DFT results

| Compound | Symmetry | Case | Method | Remark | Result |
|---|---|---|---|---|---|
| copper dialuminide (CuAl<sub>2</sub>) | I4/mcm, #140 | unsupported 0.99-nm-thick nanosheet with (110) faces, made, 9 atomic layers, both faces Al-terminated and cut 1.35 Å above the next Al layer, with 4.9 F atoms/nm² adsorbed in an ordered layer on the top face, 300 K, current along [1-1-1] | PBEsol on rescaled r2SCAN geometries | not checked against measurements | ballistic electrical conductance per unit width with a rigid -0.2 eV shift of the Fermi level 7.88 G₀/nm; ballistic electrical conductance per unit width with a rigid -0.1 eV shift of the Fermi level 7.82 G₀/nm; ballistic electrical conductance per unit width with a rigid +0.1 eV shift of the Fermi level 7.08 G₀/nm; ballistic electrical conductance per unit width with a rigid +0.2 eV shift of the Fermi level 6.83 G₀/nm |
| rhodium aluminide (RhAl) | Pm-3m, #221 | unsupported 0.77-nm-thick nanosheet with (111) faces, made, 9 atomic layers, both faces Al-terminated, 300 K, current along [10-1] | PBEsol on rescaled r2SCAN geometries | not checked against measurements | ballistic conductance per unit width 5.69 G₀/nm; ballistic conductance per unit area 0.571 ×10¹⁵ S/m²; Sharvin conductance per unit area relative to the bulk value 1.35; relative conductivity σ/σ<sub>bulk</sub> (constant-τ approximation, same τ for both) 1.24 |
| elemental tantalum (Ta) | Im-3m, #229 | unsupported 0.7-nm-thick nanosheet with (110) faces, made, 3 atomic layers, 300 K, current along [1-1-1] | DFT-r2SCAN | not checked against measurements | ballistic electrical conductance per unit width with a rigid -0.2 eV shift of the Fermi level 12.7 G₀/nm; ballistic electrical conductance per unit width with a rigid -0.1 eV shift of the Fermi level 12.4 G₀/nm; ballistic electrical conductance per unit width with a rigid +0.1 eV shift of the Fermi level 13.3 G₀/nm; ballistic electrical conductance per unit width with a rigid +0.2 eV shift of the Fermi level 13.4 G₀/nm |
| W | Im-3m | free-standing 0.73 nm thick (111) film, 8 atomic layers, 300 K, current along [10-1] | PBEsol on rescaled r2SCAN geometries | not checked against measurements; functionals differ widely on its moments | ballistic electrical conductance per unit width with a rigid -0.2 eV shift of the Fermi level 4.51 G₀/nm; ballistic electrical conductance per unit width with a rigid -0.1 eV shift of the Fermi level 5.42 G₀/nm; ballistic electrical conductance per unit width with a rigid +0.1 eV shift of the Fermi level 6.22 G₀/nm; ballistic electrical conductance per unit width with a rigid +0.2 eV shift of the Fermi level 4.99 G₀/nm |